Computed values

Within HSE06 on r²SCAN geometries, an In atom (with a share of the trapped electrons; neighbours O at 2.12, 2.13, 2.14 and 2.18 Å; nearest metal In at 3.08 Å; 1.67 Å from the defect) at an O vacancy (charge 0; the missing O was bonded to 2 In and 1 Ga; nearest metals In at 1.7 Å, In at 1.8 Å, Ga at 2.4 Å, Ga at 3.5 Å and In at 3.7 Å) in a-InGaZnO4 obtained at a quenching rate of 270 K ps⁻¹ (remark: such values missed their lab check, which had only other elements; a learned potential made the glass; includes a lasting rearrangement of the glass) is found to have a ¹¹⁵In quadrupolar coupling constant C_Q of 138 MHz and a quadrupolar asymmetry of 0.44. An In atom (with a share of the trapped electrons; neighbours O at 2.10, 2.19, 2.20 and 2.37 Å; nearest metal In at 2.96 Å; 2.75 Å from the defect) at interstitial H (charge -1; as a hydroxyl; nearest metals In at 2.7 Å, In at 2.8 Å, In at 2.8 Å, Ga at 2.9 Å and Zn at 3.3 Å) in a-In–Ga–Zn–O with cation ratio In:Ga:Zn = 3:1:2 was studied in LAK on r²SCAN geometries (remark: such values missed their lab check, which had only other elements; a learned potential made the glass; it may ionize in a larger cell; metals trap two of the electrons, and in HSE06 such forms are almost never as stable as charge +1), where its ¹¹⁵In quadrupolar coupling constant C_Q equals 257 MHz and its quadrupolar asymmetry equals 0.65.